We ran Stillinger-Weber (force field) on Zn2HgSe2Te [Cm, No. 8] and found that its lowest zone-center optical phonon frequency (negative if imaginary) is 67.69 cm⁻¹.